Calculated properties

Calculations on TlBa2BiS4 (C2/m) with r2SCAN+rVV10 yield a computed band gap of 1.65 eV.

With r2SCAN+rVV10, we obtain for KBr2Cl (P4/nmm) a net magnetization of 0.00 μ_B/atom.

Calculations on Li2PrBr3 (R3m) with r2SCAN meta-GGA yield a crystallographic density Dx of 4.71 g/cm³, an E_hull (compound itself excluded from the hull) of 44 meV per atom and a N(EF) of 0.06 per eV per atom.

With r2SCAN+D4, we obtain for W3MoSe4S4 (P-6m2) an effective mass of electrons of 0.44 mₑ.

With r2SCAN, of the electrons alone, we obtain for antimony triiodide (No. 12) a linear birefringence of 0.541 and a refractive index (RI) of 2.559. When SbI3 (R-3) is measured, the size of the birefringence is 0.46 (single crystal, at 700 nm, 295 K, uniaxial negative) and the refractive index is 2.78 (at 589 nm, 298 K).

With PBEsol against the same mixture, we obtain for Heusler DyPd2Bi (compare: mixture) an E(compound) − E(competing-phase mixture) in PBEsol of 83 meV per atom.

With r2SCAN meta-GGA, we obtain for La2Au6Si3 (P-62m) a net magnetization of 0.00 μ_B/atom.

With r2SCAN meta-GGA, we obtain for niobium selenide (Nb3Se4) (No. 176) a net magnetization of 0.00 μ_B/atom.

With r2SCAN meta-GGA, we obtain for Hf3Ir (I-42m) a net transport spin polarization along the majority-spin direction of -2 %, an ωp,min over all directions of 1.50 eV, a highest Drude plasma frequency along any direction of 2.16 eV, a resistivity–mean free path product of 27.1 10⁻¹⁶ Ω m², a best-axis resistivity scaling figure of merit ρ0 × λ of 18.5 10⁻¹⁶ Ω m² and a product of bulk resistivity and mean free path along the least favourable axis of 35.5 10⁻¹⁶ Ω m².

Calculations on As2 Ca3 H4 Zn2 (No. 166) with derived from G0W0 from r2SCAN (with r2SCAN's spin-orbit coupling added) yield a computed G0W0+SOC band-gap mismatch relative to a target of 0.95 eV of 0.60 eV.

With r2SCAN+rVV10, we obtain for Cu2SiTe2S (Cc) a crystallographic density Dx of 5.41 g/cm³ and a crystal binding energy relative to isolated atoms of 3.75 eV atom⁻¹.

With r2SCAN+rVV10, we obtain for silver cerium bromide (Ag2CeBr6) (No. 162) a mean atomic volume of 29.3 Å3/atom.